Computed values

ScZnSn (Pnma, #62), neutral antisite Zn on the Sn sublattice, calculated in a cell of 24 atoms by hybrid DFT (HSE06) -> DOS within ~0.4 eV of EF 0.421 states/eV per atom